Simulation summary

aluminum nitride (AlN) [P63mc], (10-10) cleavage with C replacing Al atoms at the fracture plane, wurtzite-type, 1 C per 4 planar primitive cells (1.62 at./nm²), electrically neutral cell, fracture through the 1.79 Å gap between atomic planes, Al and N in the outermost layer of each face
functional: PBEsol on rescaled r2SCAN geometries
remark: not checked against measurements
change in unrelaxed cleavage energy per C atom with respect to the pristine crystal: -1.22 eV
maximum traction under rigid separation (estimated at the r2SCAN peak-traction opening): 44.5 GPa
estimated change in peak cohesive stress (σ_max − σ_max,pure)/σ_max,pure at the r2SCAN peak-traction opening: 5.8 %